Calculated properties

Formula	Space group	Case	Method	Remark	Result
HfO2(-111) (monoclinic, clean surface)	-	surface Hf atom (bonded to 6 O, and to N of the adsorbate; 0.9 Å below the adsorbate-free surface's top heavy atom; one of 3 alike) beside the adsorbed product of the step Ta(NMe2)5 → Ta(NMe2)4* + NMe2*, coverage 0.76 per nm²	PBEsol ΔSCF on r2SCAN+rVV10 geometries	its lab check passed, but had no case like this; its calibration, in a metal, may not carry over; the product may have lower forms; less sure for a transition metal in a compound	Hf 4f7/2 BE (vs. E_vac of the adsorbate-free surface, one-point calibration to experiment) 21.20 eV
the aqueous equilibrium [Y(C2O4)(H2O)7]⁺ ⇌ [Y(C2O4)(OH)(H2O)5] + H2O + H⁺	-	ligand, in any protonation state: oxalate	PBE0-D3(BJ)/SMD//B3LYP-D4 with no outer waters and a literature proton hydration energy	the same calculation in ωB97M-V/SMD missed its lab check; the method's mean absolute error on like measurements is 4.1 log units	pKa (25 °C) 7.4
zinc-blende Si0.5Ge0.5	-	nickel incorporated on the silicon sublattice, an ordered alloy, charge -2, spin 1, about C3v symmetry, nucleus: Si with 4 Ge at 2.40 Å, 7.84 Å from the atom with the most spin, mean of 6 alike	DFT-HSE06	the isotropic part lacks core polarization	smallest-magnitude principal value of the ²⁹Si hyperfine tensor -3.13 MHz; median-magnitude eigenvalue of A(²⁹Si) -3.20 MHz; largest-magnitude principal value of the ²⁹Si hyperfine tensor -4.77 MHz
a bilayer of α-In2Se3-type Al2Se3 (fourfold side down) on α-In2Se3-type Al2Se3 (fourfold side up) sliding from AcBbA BcCaB to AcBbA CaAbC stacking	-	sites lettered from the bottom, anions in capitals	DFT (LDA)	not checked against measurements	a (fixed at the monolayer value) 3.711 angstrom; change in the electrostatic potential step (top vacuum minus bottom vacuum) -15.3 mV; switchable 2D polarization (half the absolute change in out-of-plane dipole moment per unit area) 0.068 pC/m; interlayer shear strength 254 MPa; C11 (2D, monolayer) 102.8 N/m; C12 (2D, monolayer) 31.6 N/m
silicon carbide	P6_3mc	Ta on Si's site at the threading edge (a-type) dislocation, 4H polytype, Burgers vector 1/3⟨11-20⟩, line along [0001], glide plane (1-100), lowest core structure found, one defect per 10.1 Å of line	DFT-r2SCAN	-	nearest-neighbor distance of Ta at the dislocation core, charge state 0 1.94 angstrom; net atomic charge of Ta at the dislocation core from Löwdin population analysis, charge state 0 1.12 e; Hirshfeld moment on the Ta atom at the dislocation core (q = 0) 0.13 μB; distance from the dislocation core center to the most stable site, q = 0 0.8 angstrom; excess Voronoi volume, in the undecorated dislocation core, of the lowest-energy site for defect charge 0 36.3 %
diamond cubic silicon	-	substitutional platinum paired with substitutional nitrogen, net spin 0 μB at charge +1 and 1 μB at charge 0	HISS	one charge is never the lowest (negative U); such values missed their lab check	ΔE_rel at q = +1, initial geometry q = 0 0.15 eV; Huang–Rhys factor on the q = +1 potential energy surface, starting from the q = 0 structure 7.2; effective mode energy in charge state +1, one-dimensional +1/0 configuration coordinate 21 meV; ΔE_rel at q = 0, initial geometry q = +1 0.14 eV; Huang–Rhys factor on the q = 0 potential energy surface, starting from the q = +1 structure 7.1; effective mode energy in charge state 0, one-dimensional +1/0 configuration coordinate 20 meV
clean (0001) surface of β-Si3N4	-	C atom (bonded to H and 2 C, and to Si of the surface) of intact adsorbed HfCp(NMe2)3, coverage 0.67 per nm²	PBEsol ΔSCF on r2SCAN+rVV10 geometries	its lab check passed, but had no case like this; the surface is metastable, as it has a lower form; partly dissociated, with a bond stretched by over 18%; at best metastable, as a reacted form is lower	C 1s BE (vs. E_vac of the adsorbate-free surface, one-point calibration to experiment) 290.03 eV
hydroxylated α-cristobalite SiO2(101) (single silanols, 4.9 OH/nm²)	-	reaction O-AlMeCl* + N2H4 → O-AlCl(NHNH2)* + CH4 (co-reactant's ligand exchange; following O-H* + AlMe2Cl → O-AlMeCl* + CH4; the grafted Al is bonded to one O and one OH of the surface), 1.63 nm² cell	HSE06-D3(BJ)//r2SCAN+rVV10	r2SCAN+rVV10 missed its lab check on barriers; a lower path may exist	E(TS) − E(adsorbed reactants) 1.39 eV; ΔE‡ relative to separated reactants 0.09 eV; ΔE‡_rev (adsorbed products → TS) 1.02 eV